DFT results

| compound | space group | theory | result |
|---|---|---|---|
| HfBe2 | P6/mmm | r2SCAN meta-GGA | mean Bader charge (Hf) 1.31 e |
| Pd3Bi | Pmma | r2SCAN meta-GGA | mean Bader charge (Pd) -0.21 e; mean Bader charge (Bi) 0.63 e |
| Cu2Sn3 | P63/mmc | r2SCAN meta-GGA | mean Bader charge (Cu) -0.27 e; mean Bader charge (Sn) 0.18 e |
| ordered Ba0.5Sr0.5BrF | P4mm | r2SCAN meta-GGA | mean Bader charge (Ba) 1.63 e; mean Bader charge (Sr) 1.69 e; mean Bader charge (Br) -0.79 e; mean Bader charge (F) -0.86 e |
| Hf5ZrCo6 | Immm | r2SCAN meta-GGA | mean Bader charge (Hf) 1.37 e; mean Bader charge (Zr) 1.40 e; mean Bader charge (Co) -1.37 e |
| BaPd5Sb2 | Immm | r2SCAN meta-GGA | mean Bader charge (Ba) 1.31 e; mean Bader charge (Pd) -0.37 e; mean Bader charge (Sb) 0.27 e |
| C12H14ClN4O7Re | P-1 | r2SCAN+rVV10 | mean Bader charge (Re) 1.62 e; mean Bader charge (C) 0.49 e; mean Bader charge (O) -1.12 e; mean Bader charge (N) -1.13 e; mean Bader charge (H) 0.12 e; mean Bader charge (Cl) 3.30 e |
| C14H14O2S | Pc | r2SCAN+rVV10 | mean Bader charge (C) -0.05 e; mean Bader charge (H) 0.07 e; mean Bader charge (O) -1.38 e; mean Bader charge (S) 2.58 e |
| TiNb2Ge2 | P4/mbm | r2SCAN meta-GGA | mean Bader charge (Ti) 1.16 e; mean Bader charge (Nb) 0.71 e; mean Bader charge (Ge) -1.29 e |
| ordered MgHf0.5Zr0.5 | P4mm | r2SCAN meta-GGA | mean Bader charge (Mg) 0.48 e; mean Bader charge (Hf) -0.97 e; mean Bader charge (Zr) 0.00 e |
| CsAg2PS4 | I222 | r2SCAN+rVV10 | mean Bader charge (Cs) 0.80 e; mean Bader charge (Ag) 0.41 e; mean Bader charge (P) 1.50 e; mean Bader charge (S) -0.78 e |
| ZrCoH3 (zirconium cobalt hydride) | Cmcm | r2SCAN meta-GGA | mean Bader charge (Zr) 1.83 e; mean Bader charge (Co) -0.21 e; mean Bader charge (H) -0.54 e |
| RaSiN2 | Cmce | r2SCAN meta-GGA | mean Bader charge (Ra) 1.51 e; mean Bader charge (Si) 3.14 e; mean Bader charge (N) -2.32 e |
| SrCo5P3 | Cmcm | r2SCAN meta-GGA | mean Bader charge (Sr) 1.37 e; mean Bader charge (Co) 0.12 e; mean Bader charge (P) -0.66 e |
| MgO (magnesium oxide) | P42/mnm | r2SCAN meta-GGA | mean Bader charge (Mg) 1.73 e; mean Bader charge (O) -1.73 e |
| Mg6Ag5Al | Immm | r2SCAN meta-GGA | mean Bader charge (Mg) 1.55 e; mean Bader charge (Ag) -1.61 e; mean Bader charge (Al) -1.24 e |